Calculated properties

formula & system & theory & remark & energy change from the stoichiometric interface (relative to N2 at 0 K, uncorrected) [eV per N added] \\
\hline
short-circuited Pt(111)/wurtzite Al$_{0.67}$Sc$_{0.33}$N(0001)/Pt(111) capacitor & 8 cation planes thick, ordered alloy with zigzag chains of the rarer cation, fcc Pt strained to fit the film, single domain, with 1 N added for each outermost cation at its top interface, polarized away from the top interface & PBEsol on r2SCAN+rVV10 geometries & not checked against measurements; an interface reacted; includes any change in the interface's reconstruction & 1.32 \\